Simulation summary

[optB86b-vdW on r2SCAN geometries] Nb2N (P-31m, #162), Ir impurity, chemical potentials bounded by the elemental phases or spontaneous vacancy formation, competing compounds not considered (remark: the same calculation in r2SCAN missed its lab check): Q (V_Nb mechanism, equilibrium, Nb-rich, from the most stable site) = 5.46 eV, activation energy for Nb-vacancy-mediated diffusion at equilibrium under N-rich conditions, referenced to the most stable site = 3.88 eV
[r2SCAN+rVV10//rev-vdW-DF2] step in which adsorbed CH2C(O)CHC(O)O and adsorbed O react to give adsorbed CHC(O)CHC(O)O and adsorbed OH on Rh(100) (remark: not checked against measurements): energy of reaction with all species adsorbed separately = 0.29 eV